Relaxed structures from a DFT study of Cu on Ga's site at the Ga core of the 30° Shockley partial in GaP (F-43m)

They can include metastable forms and reference structures, such as a clean host or a free molecule. Learned potentials proposed many of the starting structures, and made any amorphous part.

The defect in the perfect supercell (CuGa287P288), relaxed in r2SCAN with forces of up to 0.12 eV/Å left:
576
Lattice="20.0321 -18.8864 0 20.0321 18.8864 0 0 0 15.4207" pbc="T T T"
P 20.033 -16.524 0
Ga 22.258 -15.74 0
P 15.581 -13.375 0
P 22.256 -13.379 0
Ga 17.807 -12.589 0
Ga 24.482 -12.595 0
P 11.128 -10.232 -0.001
P 17.807 -10.228 0
P 24.48 -10.234 0.001
Ga 13.354 -9.444 -0.001
Ga 20.034 -9.442 0
Ga 26.707 -9.45 -0.001
P 13.355 -7.082 -0.001
P 20.038 -7.081 -0.001
Ga 8.9 -6.298 -0.001
Ga 15.582 -6.295 -0.001
P 8.903 -3.937 -0.001
P 15.583 -3.933 -0.001
P 22.266 -3.935 -0.002
Ga 4.449 -3.151 -0.001
Ga 11.129 -3.149 -0.001
Ga 17.809 -3.146 -0.001
P 4.45 -0.791 -0.001
P 11.129 -0.788 -0.001
P 37.842 -0.781 0
Ga 0.002 0.002 0
Ga 6.676 -0.004 -0.001
Ga 13.354 0.001 -0.001
Ga 20.035 0.001 -0.002
Ga 33.393 0.001 -0.001
P 6.675 2.355 -0.001
P 26.713 2.353 -0.002
P 33.39 2.364 0
Ga 8.9 3.143 0
Ga 22.258 3.147 -0.002
Ga 35.616 3.15 0
P 8.898 5.501 0
P 28.936 5.502 -0.002
Ga 11.121 6.295 0
Ga 24.481 6.292 -0.001
Ga 31.161 6.293 -0.001
Ga 26.706 9.439 -0.001
Ga 17.805 15.744 0
Ga 18.92 -15.737 1.927
P 18.919 -13.376 1.927
P 25.594 -13.382 1.927
Ga 14.468 -12.59 1.927
Ga 21.145 -12.591 1.927
P 14.467 -10.229 1.927
P 21.144 -10.23 1.927
P 27.819 -10.236 1.928
Ga 16.694 -9.442 1.927
Ga 23.371 -9.445 1.927
P 10.015 -7.084 1.926
P 16.696 -7.081 1.927
P 23.381 -7.084 1.924
P 30.054 -7.088 1.936
Ga 12.241 -6.296 1.927
Ga 18.923 -6.293 1.926
Ga 25.614 -6.302 1.919
Ga 32.288 -6.308 1.945
P 5.563 -3.939 1.926
P 12.243 -3.935 1.926
P 18.924 -3.932 1.926
P 25.614 -3.941 1.921
P 32.281 -3.941 1.936
Ga 7.789 -3.151 1.926
Ga 27.848 -3.167 1.911
Ga 14.469 -3.147 1.926
Ga 21.152 -3.148 1.925
Ga 34.501 -3.146 1.927
P 1.114 -0.787 1.927
P 7.79 -0.791 1.927
P 14.468 -0.786 1.926
P 21.149 -0.786 1.926
P 27.834 -0.801 1.921
P 34.503 -0.784 1.928
Ga 3.339 -0.002 1.927
Ga 10.015 -0.003 1.927
Ga 16.694 0.004 1.925
Ga 23.377 -0.003 1.925
Ga 30.06 -0.017 1.919
Ga 36.727 0.002 1.927
P 30.054 2.349 1.923
P 3.338 2.358 1.927
P 10.015 2.357 1.927
P 16.691 2.367 1.924
P 23.372 2.358 1.926
P 36.727 2.363 1.927
Ga 5.563 3.144 1.927
Ga 12.239 3.147 1.926
Ga 25.599 3.142 1.925
Ga 32.276 3.147 1.927
Ga 18.917 3.152 1.925
P 12.236 5.508 1.926
P 18.913 5.513 1.924
P 25.596 5.504 1.926
P 32.274 5.508 1.927
Ga 7.787 6.292 1.927
Ga 14.455 6.312 1.918
Ga 21.14 6.297 1.925
Ga 27.822 6.29 1.926
P 14.446 8.678 1.913
P 21.137 8.658 1.924
P 27.82 8.652 1.926
Ga 10.013 9.441 1.927
Ga 23.364 9.441 1.926
Ga 30.046 9.441 1.927
Ga 16.674 9.456 1.919
P 16.667 11.815 1.914
P 23.363 11.802 1.924
Ga 18.899 12.595 1.919
Ga 25.591 12.587 1.926
P 18.918 14.954 1.926
Ga 21.144 15.738 1.926
Ga 24.497 -3.153 3.85
Ga 26.719 -0.011 3.85
P 15.572 5.518 3.848
P 17.794 8.663 3.848
P 20.021 11.806 3.848
P 20.032 -16.525 3.854
Ga 22.258 -15.74 3.854
P 15.581 -13.376 3.855
P 22.257 -13.379 3.855
Ga 17.806 -12.589 3.855
Ga 24.482 -12.594 3.854
P 11.128 -10.231 3.854
P 17.806 -10.228 3.855
P 24.482 -10.233 3.855
Ga 13.354 -9.443 3.855
Ga 20.033 -9.442 3.855
Ga 26.709 -9.448 3.854
P 13.356 -7.082 3.854
P 20.037 -7.081 3.853
P 26.711 -7.087 3.855
Ga 8.9 -6.299 3.854
Ga 15.583 -6.294 3.855
Ga 22.266 -6.296 3.852
Ga 28.937 -6.302 3.854
P 8.903 -3.938 3.854
P 15.583 -3.933 3.854
P 22.267 -3.935 3.852
P 28.943 -3.941 3.854
P 35.614 -3.932 3.855
Ga 4.45 -3.151 3.854
Ga 11.129 -3.15 3.854
Ga 17.81 -3.145 3.854
Ga 31.167 -3.149 3.855
P 4.452 -0.79 3.854
P 11.129 -0.789 3.854
P 17.808 -0.783 3.854
P 24.491 -0.792 3.852
P 31.166 -0.788 3.855
P 37.84 -0.785 3.854
Ga 0 0 3.854
Ga 6.677 -0.003 3.854
Ga 13.355 0 3.854
Ga 20.035 0.002 3.854
Ga 33.39 0.001 3.854
P 6.676 2.357 3.854
P 13.353 2.361 3.854
P 20.031 2.363 3.854
P 26.713 2.352 3.852
P 33.389 2.362 3.855
Ga 8.902 3.145 3.854
Ga 22.259 3.146 3.854
Ga 28.939 3.139 3.851
Ga 35.614 3.149 3.855
Ga 15.577 3.154 3.85
P 8.901 5.505 3.854
P 22.254 5.508 3.854
P 28.936 5.502 3.853
Ga 11.126 6.294 3.855
Ga 17.799 6.302 3.851
Ga 24.481 6.292 3.854
Ga 31.161 6.294 3.854
P 11.125 8.653 3.855
P 24.479 8.653 3.854
Ga 13.35 9.445 3.855
Ga 20.022 9.446 3.851
Ga 26.705 9.438 3.854
P 13.357 11.802 3.874
P 26.705 11.8 3.854
Ga 15.577 12.593 3.855
Ga 22.25 12.59 3.851
P 22.256 14.95 3.854
Ga 17.806 15.74 3.855
Ga 18.919 -15.738 5.782
P 18.919 -13.377 5.782
P 25.595 -13.381 5.782
Ga 14.468 -12.589 5.782
Ga 21.144 -12.591 5.782
P 14.468 -10.228 5.782
P 21.144 -10.23 5.782
P 27.821 -10.234 5.782
Ga 16.694 -9.441 5.782
Ga 23.371 -9.445 5.782
P 10.014 -7.085 5.782
P 16.697 -7.08 5.782
P 23.373 -7.084 5.782
P 30.047 -7.086 5.782
Ga 12.241 -6.296 5.782
Ga 18.925 -6.293 5.782
Ga 25.599 -6.299 5.782
Ga 32.27 -6.294 5.782
P 5.563 -3.939 5.781
P 12.243 -3.935 5.782
P 18.925 -3.932 5.782
P 25.604 -3.939 5.782
P 32.276 -3.934 5.782
Ga 7.789 -3.151 5.782
Ga 27.831 -3.154 5.782
Ga 14.469 -3.147 5.782
Ga 21.154 -3.148 5.782
Ga 34.501 -3.147 5.782
P 1.113 -0.787 5.782
P 7.79 -0.791 5.782
P 14.469 -0.786 5.782
P 21.15 -0.787 5.782
P 27.828 -0.793 5.782
P 34.502 -0.786 5.782
Ga 3.339 -0.002 5.782
Ga 10.016 -0.003 5.782
Ga 16.694 0.005 5.782
Ga 23.378 -0.005 5.782
Ga 30.052 -0.003 5.782
Ga 36.727 0.001 5.782
P 3.338 2.359 5.782
P 10.015 2.358 5.782
P 16.69 2.369 5.781
P 23.373 2.357 5.782
P 30.051 2.358 5.782
P 36.726 2.362 5.782
Ga 5.564 3.145 5.782
Ga 12.24 3.146 5.782
Ga 25.601 3.14 5.782
Ga 32.276 3.148 5.782
Ga 18.917 3.152 5.781
P 12.239 5.506 5.782
P 18.912 5.514 5.781
P 25.596 5.502 5.782
P 32.274 5.509 5.782
Ga 7.789 6.293 5.782
Ga 14.463 6.296 5.781
Ga 21.14 6.297 5.782
Ga 27.822 6.288 5.782
P 14.464 8.654 5.781
P 21.135 8.658 5.781
P 27.82 8.65 5.782
Ga 10.015 9.441 5.782
Ga 16.687 9.446 5.781
Ga 23.363 9.441 5.782
Ga 30.046 9.441 5.782
P 16.694 11.806 5.781
P 23.362 11.802 5.781
Ga 18.916 12.592 5.781
Ga 25.59 12.587 5.782
P 18.92 14.953 5.782
Ga 21.144 15.738 5.782
P 20.032 -16.525 7.709
Ga 22.258 -15.74 7.709
P 15.581 -13.376 7.709
P 22.257 -13.379 7.709
Ga 17.806 -12.589 7.71
Ga 24.482 -12.594 7.709
P 11.128 -10.231 7.71
P 17.806 -10.228 7.71
P 24.482 -10.233 7.709
Ga 13.354 -9.443 7.71
Ga 20.033 -9.442 7.71
Ga 26.709 -9.448 7.71
P 13.356 -7.082 7.709
P 20.038 -7.081 7.711
P 26.711 -7.087 7.71
Ga 8.9 -6.299 7.71
Ga 15.583 -6.294 7.71
Ga 22.266 -6.296 7.713
Ga 28.938 -6.302 7.71
P 8.902 -3.938 7.709
P 15.583 -3.933 7.709
P 22.267 -3.936 7.712
P 28.943 -3.941 7.711
P 35.614 -3.932 7.708
Ga 4.45 -3.151 7.709
Ga 24.497 -3.153 7.715
Ga 11.129 -3.15 7.709
Ga 17.81 -3.145 7.71
Ga 31.167 -3.15 7.71
P 4.452 -0.79 7.709
P 11.129 -0.789 7.709
P 17.808 -0.783 7.709
P 24.491 -0.792 7.712
P 31.166 -0.788 7.71
P 37.84 -0.785 7.709
Ga 0 0 7.709
Ga 6.677 -0.003 7.709
Ga 13.355 0 7.71
Ga 20.035 0.001 7.71
Ga 26.719 -0.011 7.715
Ga 33.39 0.001 7.709
P 6.677 2.357 7.709
P 13.353 2.361 7.71
P 20.031 2.363 7.709
P 26.714 2.352 7.712
P 33.389 2.362 7.709
Ga 8.902 3.145 7.709
Ga 22.259 3.146 7.71
Ga 28.939 3.138 7.713
Ga 35.614 3.149 7.709
Ga 15.577 3.154 7.712
P 8.901 5.505 7.709
P 15.573 5.517 7.715
P 22.254 5.508 7.709
P 28.936 5.502 7.711
Ga 11.126 6.294 7.708
Ga 17.799 6.301 7.711
Ga 24.482 6.291 7.71
Ga 31.161 6.294 7.71
P 11.126 8.653 7.708
P 17.795 8.662 7.714
P 24.479 8.653 7.709
Ga 13.35 9.445 7.707
Ga 20.022 9.445 7.711
Ga 26.706 9.438 7.709
P 13.357 11.801 7.689
P 20.021 11.805 7.714
P 26.705 11.8 7.709
Ga 15.577 12.593 7.707
Ga 22.25 12.589 7.712
P 22.256 14.95 7.709
Ga 17.806 15.74 7.708
Ga 18.92 -15.737 9.637
P 18.919 -13.376 9.637
P 25.594 -13.382 9.636
Ga 14.468 -12.59 9.637
Ga 21.145 -12.591 9.637
P 14.468 -10.229 9.637
P 21.145 -10.23 9.637
P 27.819 -10.236 9.636
Ga 16.694 -9.442 9.637
Ga 23.371 -9.445 9.637
P 10.015 -7.084 9.637
P 16.696 -7.08 9.637
P 23.382 -7.084 9.641
P 30.055 -7.088 9.629
Ga 12.241 -6.296 9.637
Ga 18.923 -6.294 9.638
Ga 25.615 -6.302 9.645
Ga 32.29 -6.309 9.618
P 5.563 -3.939 9.637
P 12.243 -3.935 9.637
P 18.924 -3.932 9.637
P 25.614 -3.942 9.643
P 32.281 -3.942 9.628
Ga 7.789 -3.151 9.637
Ga 14.469 -3.147 9.637
Ga 21.152 -3.148 9.639
Ga 34.501 -3.146 9.637
P 1.114 -0.788 9.636
P 7.79 -0.791 9.636
P 14.468 -0.786 9.637
P 21.149 -0.787 9.637
P 27.834 -0.802 9.644
P 34.503 -0.783 9.636
Ga 3.339 -0.002 9.636
Ga 10.015 -0.003 9.636
Ga 16.694 0.004 9.638
Ga 23.377 -0.004 9.639
Ga 30.061 -0.018 9.646
Ga 36.727 0.003 9.637
P 30.054 2.349 9.642
P 3.338 2.358 9.637
P 10.015 2.358 9.636
P 16.691 2.367 9.639
P 23.372 2.358 9.638
P 36.727 2.364 9.636
Ga 5.564 3.144 9.637
Ga 12.24 3.148 9.637
Ga 25.599 3.142 9.639
Ga 32.276 3.147 9.637
Ga 18.917 3.152 9.638
P 12.237 5.508 9.637
P 18.913 5.513 9.639
P 25.596 5.504 9.637
P 32.274 5.509 9.637
Ga 7.787 6.292 9.637
Ga 14.455 6.312 9.644
Ga 21.14 6.296 9.637
Ga 27.822 6.29 9.638
P 14.447 8.677 9.649
P 21.137 8.657 9.639
P 27.82 8.652 9.637
Ga 10.013 9.44 9.636
Ga 23.364 9.441 9.637
Ga 30.046 9.441 9.637
Ga 16.674 9.455 9.642
P 16.668 11.814 9.647
P 23.363 11.802 9.639
Ga 18.9 12.594 9.643
Ga 25.591 12.587 9.638
P 18.918 14.954 9.636
Ga 21.143 15.738 9.636
Ga 27.849 -3.167 9.653
P 20.033 -16.524 11.564
Ga 22.258 -15.74 11.564
P 15.581 -13.375 11.564
P 22.256 -13.379 11.564
Ga 17.807 -12.589 11.565
Ga 24.482 -12.595 11.564
P 11.128 -10.232 11.565
P 17.807 -10.228 11.565
P 24.48 -10.234 11.564
Ga 13.354 -9.444 11.565
Ga 20.034 -9.442 11.565
Ga 26.707 -9.45 11.565
P 13.355 -7.082 11.565
P 20.038 -7.081 11.565
P 26.737 -7.091 11.572
Ga 8.9 -6.298 11.565
Ga 15.582 -6.295 11.565
Ga 22.267 -6.296 11.567
Ga 28.994 -6.333 11.597
P 28.973 -3.963 11.577
P 8.903 -3.937 11.564
P 15.583 -3.933 11.565
P 22.267 -3.935 11.566
P 35.613 -3.92 11.566
Ga 4.449 -3.151 11.565
Ga 24.497 -3.154 11.569
Ga 31.215 -3.197 11.596
Ga 11.129 -3.149 11.565
Ga 17.809 -3.146 11.565
P 4.45 -0.791 11.564
P 11.129 -0.788 11.564
P 17.808 -0.784 11.565
P 24.491 -0.792 11.566
P 31.179 -0.813 11.573
P 37.842 -0.782 11.563
Ga 0.002 0.002 11.563
Ga 6.676 -0.004 11.564
Ga 13.354 0.001 11.565
Ga 20.035 0.001 11.565
Ga 26.72 -0.01 11.569
Ga 33.393 0.001 11.565
P 6.675 2.355 11.564
P 13.353 2.363 11.565
P 20.031 2.363 11.565
P 26.713 2.353 11.566
P 33.39 2.364 11.564
Ga 8.9 3.143 11.563
Ga 22.258 3.147 11.565
Ga 28.939 3.139 11.567
Ga 15.575 3.158 11.566
Ga 35.615 3.15 11.564
P 8.898 5.502 11.564
P 15.57 5.522 11.569
P 22.255 5.508 11.565
P 28.936 5.502 11.565
Ga 11.121 6.296 11.563
Ga 17.797 6.306 11.566
Ga 24.482 6.292 11.565
Ga 31.161 6.293 11.565
P 11.113 8.652 11.567
P 17.79 8.666 11.568
P 24.479 8.654 11.565
Ga 20.018 9.446 11.566
Ga 26.706 9.439 11.565
Ga 13.312 9.509 11.571
P 20.015 11.807 11.569
P 26.706 11.8 11.565
P 13.266 11.869 11.59
Ga 15.505 12.606 11.569
Ga 22.245 12.589 11.566
P 22.254 14.95 11.565
Ga 17.804 15.744 11.562
Ga 18.925 -15.732 13.492
P 18.921 -13.373 13.492
P 25.587 -13.391 13.492
Ga 14.468 -12.591 13.492
Ga 21.147 -12.589 13.492
P 27.799 -10.258 13.492
P 14.467 -10.229 13.492
P 21.146 -10.228 13.493
Ga 30.011 -9.453 13.492
Ga 16.694 -9.442 13.493
Ga 23.374 -9.444 13.493
P 10.015 -7.084 13.492
P 16.696 -7.081 13.492
P 23.383 -7.084 13.493
P 30.146 -7.13 13.494
Ga 12.241 -6.296 13.492
Ga 18.923 -6.294 13.493
Ga 25.617 -6.304 13.493
Cu 32.266 -6.295 13.491
P 32.355 -4.015 13.494
P 5.563 -3.938 13.492
P 12.243 -3.935 13.492
P 18.923 -3.933 13.492
P 25.615 -3.942 13.493
Ga 7.789 -3.151 13.492
Ga 27.851 -3.168 13.493
Ga 14.469 -3.147 13.492
Ga 21.151 -3.148 13.492
Ga 34.501 -3.114 13.492
P 1.111 -0.789 13.492
P 7.79 -0.79 13.492
P 14.468 -0.785 13.492
P 21.149 -0.787 13.492
P 27.835 -0.802 13.493
P 34.518 -0.759 13.492
Ga 3.336 -0.005 13.492
Ga 10.015 -0.002 13.492
Ga 16.693 0.005 13.492
Ga 23.377 -0.003 13.492
Ga 30.063 -0.019 13.493
Ga 36.738 0.014 13.492
P 30.055 2.349 13.493
P 3.335 2.355 13.492
P 10.014 2.359 13.492
P 16.69 2.367 13.492
P 23.372 2.358 13.492
P 36.733 2.373 13.492
Ga 5.559 3.138 13.492
Ga 25.599 3.142 13.492
Ga 32.276 3.145 13.492
Ga 12.239 3.151 13.492
Ga 18.917 3.153 13.492
P 12.234 5.512 13.492
P 18.913 5.513 13.492
P 25.596 5.504 13.492
P 32.274 5.507 13.492
Ga 7.779 6.278 13.492
Ga 14.45 6.325 13.492
Ga 21.14 6.297 13.492
Ga 27.822 6.29 13.492
P 14.435 8.691 13.491
P 21.136 8.658 13.492
P 27.821 8.652 13.492
Ga 23.363 9.441 13.492
Ga 30.046 9.441 13.492
Ga 16.664 9.463 13.491
P 16.65 11.821 13.491
P 23.363 11.802 13.492
Ga 18.884 12.594 13.491
Ga 25.591 12.588 13.492
P 18.913 14.955 13.492
Ga 21.14 15.737 13.492
P 26.736 -7.091 15.414
Ga 22.267 -6.296 15.419
Ga 28.992 -6.333 15.389
P 28.973 -3.963 15.409
P 35.614 -3.92 15.418
Ga 24.497 -3.154 15.417
Ga 31.215 -3.195 15.389
P 17.807 -0.784 15.419
P 24.491 -0.792 15.419
P 31.179 -0.812 15.413
Ga 26.72 -0.01 15.417
P 13.353 2.363 15.419
P 20.031 2.363 15.419
Ga 28.939 3.139 15.418
Ga 15.575 3.158 15.417
P 15.57 5.522 15.414
P 22.255 5.508 15.419
Ga 17.797 6.306 15.418
P 11.113 8.652 15.417
P 17.79 8.666 15.414
P 24.479 8.654 15.419
Ga 20.018 9.446 15.418
Ga 13.311 9.509 15.41
P 20.015 11.807 15.414
P 26.706 11.8 15.419
P 13.265 11.871 15.394
Ga 15.505 12.607 15.412
Ga 22.245 12.589 15.417
P 22.254 14.95 15.419
